Calculated properties

We ran r²SCAN on r²SCAN+rVV10 geometries on a free-standing (110) film of 6 cation layers cut from rutile (P42/mnm) TiO2 (2×1 cell, bare, doped with 2 Sm for Ti and 1 O vacancy per 38 Å² cell, dopants in the outermost cation layer) (remark: not checked against measurements; includes a lasting rearrangement of the host) and found that its solution energy (taking up bixbyite Sm2O3 and giving off rutile TiO2) is 0.337 eV per Sm and its ΔE_vac(doped) − ΔE_vac(undoped) with ΔE_vac taken as dopant-side face minus far face is -0.39 eV.